Calculated properties

GGA-PBEsol run on HgSb2SeSCl2 [Cm], +2% (100) biaxial strain, out-of-plane dimension fixed finished: energy relative to the unstrained cell = 2.369 meV/atom, mean in-plane stress, positive in tension = 0.923 GPa